Computed values

substitutional Zn on the Ru site at the Σ3 (112)[1-10] symmetric tilt grain boundary of CsCl-type RuAl (Ru substitutional site, 1.3 Å off the boundary plane, 1 solute/0.87 nm²) was studied in r2SCAN (remark: not checked against measurements; the host has moments that may be an artifact), where its bulk-to-segregation-site energy difference for the solute, substitutional in bulk RuAl as reference (negative = exothermic segregation) equals -0.32 eV.